DFT results

We ran r2SCAN+rVV10 on C at the coincidence interface of Ir(111) with two sheets of graphene (one solute atom per 0.83 nm², matched at 13:16 surface cells, rotated by 13.9°, graphene strained by -0.5% and -0.5%) (remark: not checked against measurements; an idealized interface, with no sites tried inside the graphene; may not be fully relaxed) and found that its free-surface segregation energy from an interstitial site in bulk Ir (negative if bound), solute on the Ir fracture surface is -2.44 eV. We ran DFT-r2SCAN on N at the Σ9 (114)[1-10] symmetric tilt grain boundary in fcc Ir (one solute atom per 1.25 nm²) (remark: not checked against measurements; the parted cell's thin grains changed as it relaxed) and found that its solute energy at the most stable free-surface site on either side of the fracture, relative to interstitial solution in bulk Ir (negative = segregates) is -3.42 eV.